We ran PBEsol+DMFT on a (101)-oriented NbSiSb surface (P4/nmm) (film thickness 6.6 Å) and found that its largest lasting moment of a d shell in the paramagnet is 0.496 μB, its largest instantaneous moment of a d shell is 1.807 μB and its mass enhancement of the quasiparticles is 1.356.

When an Al-for-Ge substitution (Al(Ge)) in Co₅Ge₃ (P6₃/mcm) (1-in-12 replacement) is calculated with PBEsol+DMFT, the largest lasting moment of a d shell in the paramagnet is 0.666 μB and the largest instantaneous moment of a d shell is 1.520 μB.

We ran PBEsol+DMFT on VCr₄Te₈ (P3̄m1) and found that its largest lasting moment of a d shell in the paramagnet is 3.267 μB and its largest instantaneous moment of a d shell is 3.507 μB.

We ran PBEsol+DMFT on Co₂Ir₃Mo (P1̄) and found that its largest lasting moment of a d shell in the paramagnet is 0.445 μB, its largest instantaneous moment of a d shell is 1.757 μB and its mass enhancement of the quasiparticles is 1.437.

We ran PBEsol+DMFT on neutral Cu on the Bi site (Cu(Bi)) (8-fold site) in Bi₃Ti₂Cu (P4̄m2) (cell size N_atoms = 24) and found that its largest lasting moment of a d shell in the paramagnet is 0.363 μB and its largest instantaneous moment of a d shell is 1.708 μB.

We ran PBEsol+DMFT on an Ag-for-Au substitution (Ag(Au)) (site 1 of 2) in Au₃V (I4/mmm) (1-in-24 replacement) and found that its largest lasting moment of a d shell in the paramagnet is 3.084 μB and its largest instantaneous moment of a d shell is 3.306 μB.

We ran PBEsol+DMFT on a P-for-N substitution (P(N)) (next to 3 Cr and 3 Ti) in ZrTi₂CrN₄ (R3m) (1-in-16 replacement) and found that its largest lasting moment of a d shell in the paramagnet is 2.535 μB and its largest instantaneous moment of a d shell is 2.838 μB.

When Ta2MoVS8 (Pmm2) is calculated with PBEsol+DMFT, the largest lasting moment of a d shell in the paramagnet is 0.906 μB and the largest instantaneous moment of a d shell is 1.961 μB.

We ran PBEsol+DMFT on V₂CS₂ (P3̄m1) and found that its largest lasting moment of a d shell in the paramagnet is 0.082 μB, its largest instantaneous moment of a d shell is 1.747 μB and its mass enhancement of the quasiparticles is 1.165.

We ran PBEsol+DMFT on Co₆MgP₄ (P6̄m2) and found that its largest lasting moment of a d shell in the paramagnet is 0.170 μB and its largest instantaneous moment of a d shell is 1.369 μB.

We ran PBEsol+DMFT on Fe₄S₂TeSe (P4mm) and found that its largest lasting moment of a d shell in the paramagnet is 0.361 μB, its largest instantaneous moment of a d shell is 1.835 μB and its mass enhancement of the quasiparticles is 1.570.

We ran PBEsol+DMFT on a vanadium-for-Bi substitution (next to 3 S) in sulphotsumoite (Bi₃Te₂S) (1-in-18 replacement) and found that its largest lasting moment of a d shell in the paramagnet is 3.029 μB and its largest instantaneous moment of a d shell is 3.230 μB.

When a Li-for-Ni substitution (Li(Ni)) in Ni₄MnSc (F4̄3m) (1-in-16 replacement) is calculated with PBEsol+DMFT, the largest lasting moment of a d shell in the paramagnet is 3.776 μB and the largest instantaneous moment of a d shell is 3.882 μB.

When Ca3RhZn3 (P-1) is calculated with PBEsol+DMFT, the largest lasting moment of a d shell in the paramagnet is 0.030 μB and the largest instantaneous moment of a d shell is 0.910 μB.

When a Hg-for-In substitution (Hg(In)) in FeInB₂O₆ (R3̄) (1-in-7 replacement) is calculated with PBEsol+DMFT (remark: not the ground state), the largest lasting moment of a d shell in the paramagnet is 4.734 μB and the largest instantaneous moment of a d shell is 4.758 μB.

We ran PBEsol+DMFT on Sn substituting for Mg in MgMn2Rh3 (P4/mmm) (1 in 4) and found that its largest lasting moment of a d shell in the paramagnet is 3.865 μB and its largest instantaneous moment of a d shell is 3.987 μB.

We ran PBEsol+DMFT on the (110) surface of Ni3Te2Se4 (C2/m) (3.6 Å film) and found that its largest lasting moment of a d shell in the paramagnet is 0.211 μB, its largest instantaneous moment of a d shell is 1.018 μB and its mass enhancement of the quasiparticles is 1.478.

We ran PBEsol+DMFT on Ti6Bi2P (P-62m) and found that its largest lasting moment of a d shell in the paramagnet is 0.225 μB, its largest instantaneous moment of a d shell is 1.687 μB and its mass enhancement of the quasiparticles is 1.246.

We ran PBEsol+DMFT on NiLa₂Ba₂Te₂O₁₂ (R3̄) and found that its largest lasting moment of a d shell in the paramagnet is 1.858 μB and its largest instantaneous moment of a d shell is 1.900 μB.

We ran PBEsol+DMFT on CaCoPdGe2 (I-4m2) and found that its largest lasting moment of a d shell in the paramagnet is 0.424 μB and its largest instantaneous moment of a d shell is 1.458 μB.

We ran PBEsol+DMFT on a N-for-O substitution (N(O)) (site 2 of 2) in MoWMg₂O₆ (R3) (1-in-24 replacement) and found that its largest lasting moment of a d shell in the paramagnet is 2.489 μB and its largest instantaneous moment of a d shell is 2.745 μB.

When a (10-10) film of VAl5 (about 13 Å thick ({11-20} on the underlying hexagonal axes), with In for the outermost Al) is calculated with PBEsol+DMFT, the largest lasting moment of a d shell in the paramagnet is 2.958 μB and the largest instantaneous moment of a d shell is 3.281 μB.

When a (100)-oriented IrFe₂ surface (C2/m) (film thickness 12.5 Å) is calculated with PBEsol+DMFT, the largest lasting moment of a d shell in the paramagnet is 2.761 μB and the largest instantaneous moment of a d shell is 2.923 μB.

We ran PBEsol+DMFT on an ultrathin sheet of NbHf₂Te₂ (I4/mmm) (layer count 1) and found that its largest lasting moment of a d shell in the paramagnet is 0.098 μB, its largest instantaneous moment of a d shell is 1.723 μB and its mass enhancement of the quasiparticles is 1.055.

We ran PBEsol+DMFT on Al₆Zn₂Ni (P6̄2m) and found that its largest lasting moment of a d shell in the paramagnet is 0.000 μB, its largest instantaneous moment of a d shell is 0.932 μB and its mass enhancement of the quasiparticles is 1.016.

We ran PBEsol+DMFT on GaFe₄V₃ (Pmmm) and found that its largest lasting moment of a d shell in the paramagnet is 1.051 μB, its largest instantaneous moment of a d shell is 1.974 μB and its mass enhancement of the quasiparticles is 1.977.

We ran PBEsol+DMFT on an Ag-for-Au substitution (Ag(Au)) in Au₂Pd₉Mn (P4/mmm) (1-in-4 replacement) and found that its largest lasting moment of a d shell in the paramagnet is 3.995 μB and its largest instantaneous moment of a d shell is 4.073 μB.

We ran PBEsol+DMFT on a Hf-for-Fe substitution (Hf(Fe)) in Pt₃Fe (P4/mmm) (1-in-8 replacement) and found that its largest lasting moment of a d shell in the paramagnet is 2.943 μB and its largest instantaneous moment of a d shell is 3.077 μB.

When a W-for-Ti substitution (W(Ti)) in Co₇Ti₄Ge₆ (Im3̄m) (1-in-8 replacement) is calculated with PBEsol+DMFT, the largest lasting moment of a d shell in the paramagnet is 0.285 μB and the largest instantaneous moment of a d shell is 1.620 μB.

When a neutral Sr-site vacancy (V(Sr)) in FeMnSr₂O₆ (P4/mmm) (cell size N_atoms = 40) is calculated with PBEsol+DMFT, the largest lasting moment of a d shell in the paramagnet is 3.312 μB and the largest instantaneous moment of a d shell is 3.527 μB.

We ran PBEsol+DMFT on Rb substituting for Sr in SrV2O5 (P21/m) (1 in 4) and found that its largest lasting moment of a d shell in the paramagnet is 0.999 μB and its largest instantaneous moment of a d shell is 1.591 μB.

When a B-for-C substitution (B(C)) in CoHgC₄N₄S₄ (I4̄) (25% B substitution) is calculated with PBEsol+DMFT, the largest lasting moment of a d shell in the paramagnet is 3.560 μB and the largest instantaneous moment of a d shell is 3.620 μB.